Calculated properties

4H-SiC, boron-for-silicon substitution paired with an interstitial oxygen atom (B_Si–Oᵢ), 4H polytype, charge 0, spin 1/2, on the hexagonal site of Si, about C1 symmetry, nucleus: Si with 4 C at 1.87 to 1.89 Å, 4.52 Å from the atom with the most spin by DD-PBE0 on HSE06 geometries => net spin within the atom's Voronoi cell 0.009 electrons
diamond cubic Si (Fd-3m), vacancy of Si next to a vacancy of Si, charge -1, spin 1/2, about Cs symmetry, nucleus: Si with 3 Si at 2.36 to 2.40 Å, 3.58 Å from the atom with the most spin, mean of 2 alike by r²SCAN on HSE06 geometries (remark: the ground state is unsure; may not be the lowest state of this charge; may be spin-contaminated; not the lowest state that a search found) => net spin within the atom's Voronoi cell 0.216 electrons
cubic In₂O₃, interstitial nitrogen atom (Nᵢ), charge 0, spin 1/2, about C1 symmetry, nucleus: In with 5 O at 2.11 to 2.21 Å and 1 N at 2.40 Å, 2.4 Å from the atom with the most spin by DD-PBE0 on HSE06 geometries => net spin within the atom's Voronoi cell 0.028 electrons
β-Si3N4 (P63/m), C on N's site next to a vacancy of N, charge +1, spin 1/2, on the N site with 3 Si at a mean 1.74 Å and the N site with 3 Si at a mean 1.74 Å, about C1 symmetry, nucleus: Si with 3 N at 1.73 to 1.75 Å and 1 C at 1.82 Å, 1.82 Å from the atom with the most spin by r²SCAN on HSE06 geometries (remark: this charge is never the stable one) => net spin within the atom's Voronoi cell 0.013 electrons
hafnium zirconium oxide (HfZrO₄) (No. 7), oxygen–zirconium divacancy (VO–VZr), polar orthorhombic phase, Hf and Zr in alternate (001) planes, charge -1, spin 1/2, on the O site with 1 Hf and 2 Zr at a mean 2.11 Å, about C1 symmetry, nucleus: Hf with 7 O at 2.09 to 2.23 Å, 2.09 Å from the atom with the most spin by HSE06 (remark: this charge is never the stable one) => net spin within the atom's Voronoi cell -0.006 electrons, d-projected spin magnetization within the atom's PAW sphere -0.007 electrons
baddeleyite-type HfO₂, titanium-for-hafnium substitution paired with a vacant oxygen site (TiHf–VO), charge -2, spin 1, on the O site with 4 Hf at a mean 2.20 Å, about C1 symmetry, nucleus: Ti with 6 O at 2.13 to 2.29 Å, part of the defect and with the most spin by DD-PBE0 on HSE06 geometries => net spin within the atom's Voronoi cell 1.593 electrons
hafnon (HfSiO₄), oxygen divacancy (VO–VO), charge +1, spin 1/2, about C2v symmetry, nucleus: Si with 2 O at 1.66 Å, with the most spin by PBEsol on HSE06 geometries => net spin within the atom's Voronoi cell 0.365 electrons
alpha-quartz SiO₂ (No. 154), carbon-for-silicon substitution paired with a germanium-for-silicon substitution (CSi–GeSi), charge +1, spin 1/2, about C1 symmetry, nucleus: Si with 4 O at 1.61 to 1.62 Å, 4.17 Å from the atom with the most spin by r²SCAN on HSE06 geometries => net spin within the atom's Voronoi cell 0.000 electrons
cubic GaAs, interstitial carbon atom (Cᵢ), charge +1, spin 1/2, about C2v symmetry, nucleus: Ga with 4 As at 2.44 to 2.45 Å, 6.21 Å from the atom with the most spin, mean of 2 alike by HSE06 => net spin within the atom's Voronoi cell 0.001 electrons, s contribution to the site's PAW-sphere spin magnetisation 0.001 electrons, p-orbital spin population in the atom's PAW sphere 0.001 electrons
monoclinic ZrO₂, oxygen divacancy (VO–VO), charge -1, spin 1/2, on the O site with 4 Zr at a mean 2.21 Å and the O site with 4 Zr at a mean 2.21 Å, about Ci symmetry, nucleus: Zr with 7 O at 2.05 to 2.28 Å, 4.07 Å from the atom with the most spin, mean of 2 alike by HSE06 => net spin within the atom's Voronoi cell 0.002 electrons, d-projected spin magnetization within the atom's PAW sphere 0.001 electrons
sinoite (Si₂N₂O), nitrogen–silicon divacancy (VN–VSi), charge +1, spin 1, about C1 symmetry, nucleus: Si with 1 O at 1.62 Å and 3 N at 1.72 to 1.74 Å, 1.72 Å from the atom with the most spin, mean of 2 alike by DD-PBE0 on HSE06 geometries => net spin within the atom's Voronoi cell 0.006 electrons
zincblende SiGe, phosphorus-for-silicon substitution paired with a vacant silicon site (PSi–VSi), an ordered alloy, charge 0, spin 1/2, about C1 symmetry, nucleus: P with 4 Ge at 2.38 to 2.44 Å, part of the defect, 4.58 Å from the atom with the most spin by r²SCAN on HSE06 geometries (remark: the ground state is unsure) => net spin within the atom's Voronoi cell 0.003 electrons